First-principles data

- two-atom system of uncharged Si and Cl in free space, lowest electronic state found, relative to the separate atoms: scalar-relativistic MP2 (remark: not checked against measurements) interaction potential at an internuclear distance of 0.4 Å 1150.9 eV, interaction potential at an internuclear distance of 0.45 Å 835.5 eV, interaction potential at an internuclear distance of 0.5 Å 616.9 eV, interaction potential at an internuclear distance of 0.6 Å 357.9 eV, interaction potential at an internuclear distance of 0.7 Å 224.2 eV, interaction potential at an internuclear distance of 0.8 Å 148.9 eV
- an isolated pair of neutral Cu and Mo atoms, lowest electronic state found, relative to the separate atoms: scalar-relativistic Hartree-Fock (remark: not checked against measurements) interaction potential at an internuclear distance of 2.2 Å 1.093 eV
- two-atom system of uncharged O and P in free space, lowest electronic state found, relative to the separate atoms: scalar-relativistic CCSD(T) (remark: not checked against measurements) interaction potential at an internuclear distance of 0.1 Å 9045.5 eV, interaction potential at an internuclear distance of 0.125 Å 6355.8 eV, interaction potential at an internuclear distance of 0.15 Å 4705.0 eV, interaction potential at an internuclear distance of 0.2 Å 2835.6 eV, interaction potential at an internuclear distance of 0.25 Å 1818.3 eV, interaction potential at an internuclear distance of 0.3 Å 1207.1 eV
- two-atom system of uncharged Y and Os in free space, lowest electronic state found, relative to the separate atoms: scalar-relativistic PBE0 (remark: not checked against measurements; lacks spin-orbit coupling, which matters here) interaction potential at an internuclear distance of 1.8 Å -0.999 eV, interaction potential at an internuclear distance of 2 Å -3.315 eV